Computed values

## ordered Mg0.2Zn0.8O in C2/m, #12, +0.75% uniaxial deformation along [001]
r2SCAN results
distance from O to its farthest first-shell neighbor: 2.146 angstrom
⟨ε⊥⟩: -0.194 %

## ordered Hf0.25Ti0.75O2 in P2/m, #10, -1.5% biaxial strain parallel to (100)
LDA results
distance from O to its farthest first-shell neighbor: 2.064 angstrom
strain along the (100) plane normal: 1.934 %

## MgZnO2 in Pmn21, +1% uniaxial strain along [010]
PBE results
distance from O to its farthest first-shell neighbor: 2.055 angstrom
⟨ε⊥⟩: -0.359 %

## WTiO4 in Cmmm, -1.2% uniaxial strain along [001]
PBE results
distance from O to its farthest first-shell neighbor: 2.032 angstrom
⟨ε⊥⟩: 0.356 %

## TiO2-II in Pbcn
PBEsol results
distance from O to its farthest first-shell neighbor: 2.084 angstrom

## Nb3 O8 V1 in Cmmm, #65, -2% uniaxial deformation along [010]
r2SCAN results
remark: not the ground state
distance from O to its farthest first-shell neighbor: 2.083 angstrom
⟨ε⊥⟩: 0.414 %

## magnesium metagermanate in Cm, #8, +1% uniaxial deformation along [100]
r2SCAN results
remark: doubtful: the result may have an error that comes from the set-up or the analysis
distance from O to its farthest first-shell neighbor: 2.167 angstrom

## orthorhombic vanadium(V) oxide in Pmmn, #59, +1.5% biaxial strain parallel to (100)
r2SCAN results
distance from O to its farthest first-shell neighbor: 2.066 angstrom
strain along the (100) plane normal: -0.975 %

## andalusite (Al2SiO5), +4.5% uniaxial deformation along [001]
PBEsol results
distance from O to its farthest first-shell neighbor: 1.865 angstrom
⟨ε⊥⟩: -1.378 %

## ordered Ga1.5Al0.5O3 in Cm, #8, +1% biaxial strain parallel to (100)
PBE results
distance from O to its farthest first-shell neighbor: 2.116 angstrom
strain along the (100) plane normal: -1.126 %

## Nb1 O4 W1 in Cmmm, #65, -0.5% uniaxial deformation along [010]
PBEsol results
distance from O to its farthest first-shell neighbor: 2.063 angstrom
⟨ε⊥⟩: 0.104 %

## lithium manganese(III) oxide in Fddd, #70, -2.25% biaxial strain parallel to (001)
PBEsol results
distance from O to its farthest first-shell neighbor: 2.377 angstrom
strain along the (001) plane normal: 3.202 %